Simulation summary

Cs2K2TiTe4 [No. 21]
functional: LDA
remark: doubtful
hole eff. mass (directional harmonic avg.): 1.300 m_0

MgAg2SiS4 [No. 121]
functional: PBEsol
remark: doubtful
hole eff. mass (directional harmonic avg.): 1.048 m_0

YHTe2 [P21/m]
functional: r2SCAN+D3(BJ)
hole eff. mass (directional harmonic avg.): 0.376 m_0
maximum zone-centre vibrational frequency of the computational cell: 2101 cm-1

CdZn4S3Se2 [R3m]
functional: PBEsol+D3(BJ)
hole eff. mass (directional harmonic avg.): 0.340 m_0

Sr2CaF6 [No. 71]
functional: r2SCAN+D3(BJ)-ATM
remark: doubtful
hole eff. mass (directional harmonic avg.): 2.513 m_0

InAl2P2As [No. 119]
functional: PBEsol
hole eff. mass (directional harmonic avg.): 0.245 m_0
G_Hill: 38.72 GPa
VRH Young's modulus: 99.11 GPa
c11: 135.3 GPa
c12: 33.11 GPa

Cu2MgSiSe2Te2 [No. 5]
functional: r²SCAN
hole eff. mass (directional harmonic avg.): 0.372 m_0

ZrGe2O6 [No. 162]
functional: PBEsol
remark: doubtful
hole eff. mass (directional harmonic avg.): 1.883 m_0

K3RbPd2O4 [Cm]
functional: PBEsol
remark: doubtful
hole eff. mass (directional harmonic avg.): 1.889 m_0

CdScAsSe [R3m]
functional: LDA
hole eff. mass (directional harmonic avg.): 1.539 m_0
G_Hill: 9.21 GPa
VRH Young's modulus: 26.29 GPa
c11: 76.91 GPa
c12: 54.67 GPa

RbAgH2Br4 [I222]
functional: r²SCAN
remark: doubtful
hole eff. mass (directional harmonic avg.): 1.980 m_0

Sr2LaTaO6 [No. 12]
functional: r²SCAN
hole eff. mass (directional harmonic avg.): 3.226 m_0

SrLa2HfO6 [No. 146]
functional: PBEsol
hole eff. mass (directional harmonic avg.): 2.069 m_0
G_Hill: 48.21 GPa
VRH Young's modulus: 126.3 GPa
c11: 225.3 GPa
c12: 121.8 GPa

Ge5S4Te [R-3m]
functional: HISS
remark: doubtful
hole eff. mass (directional harmonic avg.): 0.049 m_0

LuScV2O8 [I-4m2]
functional: r²SCAN
hole eff. mass (directional harmonic avg.): 5.302 m_0

Cu2SiS2Se [No. 44]
functional: HSE06
remark: doubtful
hole eff. mass (directional harmonic avg.): 1.053 m_0

Cs2Li2OIBr [No. 107]
functional: r²SCAN
remark: doubtful
hole eff. mass (directional harmonic avg.): 1.989 m_0

LiTaPtZn [No. 216]
functional: LDA
hole eff. mass (directional harmonic avg.): 0.279 m_0

Cs2Na2HgAs2 [No. 166]
functional: PBEsol+SOC
remark: doubtful
hole eff. mass (directional harmonic avg.): 0.985 m_0

Cd2AlNO2 [No. 36]
functional: r2SCAN+D3(BJ)
remark: doubtful
hole eff. mass (directional harmonic avg.): 2.584 m_0

lithium azide (LiN3) [No. 166]
functional: PBEsol
remark: doubtful
hole eff. mass (directional harmonic avg.): 2.012 m_0

CdHfN2 [I41/amd]
functional: LDA
hole eff. mass (directional harmonic avg.): 0.588 m_0

LuGa4AlP6 [P3m1]
functional: r²SCAN
hole eff. mass (directional harmonic avg.): 0.339 m_0

YSc2AlN4 [Cmmm]
functional: r²SCAN
hole eff. mass (directional harmonic avg.): 0.385 m_0

KLiCdO2 [P3m1]
functional: vdW-DF-cx
hole eff. mass (directional harmonic avg.): 1.006 m_0

LuHfNO2 [No. 24]
functional: PBEsol
hole eff. mass (directional harmonic avg.): 0.948 m_0

Cs2RbBr3 [P-3m1]
functional: mBEEF
hole eff. mass (directional harmonic avg.): 1.906 m_0

LaBrI2 [No. 11]
functional: SCAN+rVV10
remark: doubtful
hole eff. mass (directional harmonic avg.): 0.732 m_0

CsNaMg2Sb2 [No. 164]
functional: vdW-DF3-opt2
hole eff. mass (directional harmonic avg.): 0.621 m_0

CsCdTlCl6 [No. 149]
functional: rev-vdW-DF2
remark: doubtful
hole eff. mass (directional harmonic avg.): 7.275 m_0

Al3PAs2 [No. 44]
functional: rMS-RPBEl
hole eff. mass (directional harmonic avg.): 0.342 m_0

PbZnSeTe [No. 9]
functional: LDA
hole eff. mass (directional harmonic avg.): 0.372 m_0
G_Hill: 14.43 GPa
VRH Young's modulus: 38.22 GPa
polycrystalline Poisson's ratio ν (Hill average): 0.324
speed of sound (longitudinal, polycrystalline): 2.774 km s⁻¹